Calculated properties

thermal ALD of Ru on Ru(0001) from RuCp2, then chd, doses: 10 Pa for 2 s then 100 Pa for 10 s, with 5 s purges, chd: 1,3-cyclohexadiene by a mean-field microkinetic model on optB88-vdW//rev-vdW-DF2 (worse than guessing on published processes) (remark: this model missed its lab check; the model has no sink for the precursor's carbon, so any that stays limits growth; no growth of Ru, with solid C favoured; that may be false, as this functional puts deposition too far uphill) -> net Ru growth per cycle (100 °C) 0.00 atoms/nm², net Ru growth per cycle (200 °C) 0.00 atoms/nm², net Ru growth per cycle (300 °C) 0.00 atoms/nm², net Ru growth per cycle (400 °C) 0.00 atoms/nm²
TiN(111) surface with a full O monolayer at bulk-continuation N sites, one in three O present as O-H, reaction C5H13O2Si* + H* → C3H8 + C2H6O2Si* at a full inhibitor layer of trimethoxy(propyl)silane (bound by Si(nPr)(OMe)3 + H* → SiC5H13O2* + CH4O; 1.8 per nm²), 1.62 nm² supercell by r2SCAN+rVV10 (remark: this method missed its lab check on layers' densities and losses) -> reaction energy (to the separated products) 0.55 eV
dissociative electron capture by gaseous ZrOCl to give ZrCl + O⁻ by CCSD(T)//ωB97X-D3(BJ) (remark: not checked against measurements; some of this molecule's thresholds have a large triples correction; a ground state's spin is unsure) -> thermochemical threshold energy at 0 K 6.69 eV
wurtzite CoO(0001) with 5.7 bridging OH per nm² (a model of native cobalt oxide), MoCl5 adsorbed on a full inhibitor layer of butanethiol (bound by BuSH + OH* → C4H9S* + H2O; 5.7 per nm²), at a gas pressure of 10 Pa, in a 1.40 nm² simulation cell by transition-state theory on optB88-vdW//r2SCAN+rVV10 (remark: not checked against measurements; this method nearly closes the oxide's gap; with estimated vibrations) -> log10 of the equilibrium fractional coverage by the intact molecule, ignoring reactions (400 °C) -6.8
gas-phase reaction Sn(tBu)(NMe2)3 → Sn(NMe2)3 + tBu by PBE0-D3(BJ) -> bond dissociation enthalpy at 298 K 195.2 kJ/mol, reaction entropy at 298 K and 1 bar 203 J/(mol K)
amorphous Al$_2$O$_3$ with 7.2×10¹⁴ OH/cm², MoCl5 adsorbed on a full inhibitor layer of methanesulfonic acid (bound by MeSO3H + OH* → CH3SO3* + H2O; 3.6 per nm²), 1.11 nm² supercell by transition-state theory on HSE06-D3(BJ)//r2SCAN+rVV10 (remark: not checked against measurements; one patch of a glass that a learned potential made; the slab has a lower form; with estimated vibrations) -> Arrhenius activation energy of molecular desorption (400 °C) 1.13 eV, log10 of the rate constant of molecular desorption in s⁻¹ (250 °C) 8.6, log10 of the rate constant of molecular desorption in s⁻¹ (400 °C) 11.0, log10 of the rate constant of molecular desorption in s⁻¹ (550 °C) 12.5
Cu(111) slab, initially bare, with S surface coverage of 4.6 atoms per square nanometre, reaction 1/2 S2(g) → S(surface), 0.66 nm² surface cell by rev-vdW-DF2//r2SCAN+rVV10 (remark: r2SCAN+rVV10 missed its lab check) -> mean reaction energy (from zero up to this coverage) -1.98 eV, mean reaction energy (from 1.5 per nm² up to this coverage) -1.98 eV
amorphous SiC:H dielectric whose H atomic fraction is 42% (represented by Si$_{40}$C$_{44}$H$_{60}$), reaction Si-Si + HF → Si-F + H-Si of one molecule with one Si-Si bond, at one 2.49 Å bond picked for a low product, with the attacked Si bonded to 1 H, 2 C and 1 Si, and the leaving Si to 3 C and 1 Si at angles of 98°, 107° and 135° to the bond, before the molecule comes by r2SCAN+rVV10 (remark: the glass is a bond-switching model) -> Bader charge of the attacked Si 2.13 e, Bader charge of the leaving Si 1.84 e